Computed values

Calculations on HfPtS$_{5}$SeSn (space group P1) with vdW-DF-cx (remark: doubtful: it includes the strain energy of another functional's geometry) yield an E$_{mix}$ (ref. HfSnPtS$_{6}$ and HfSnPtSe$_{6}$, both P312) of -3.451 meV atom⁻¹.
With r²SCAN+rVV10, we obtain for HfSnPtSe3S3 (space group P1) (remark: doubtful: the cell and its end members may not have kept one structure) an E$_{mix}$ (ref. HfSnPtS$_{6}$ and HfSnPtSe$_{6}$, both P312) of -1.326 meV atom⁻¹.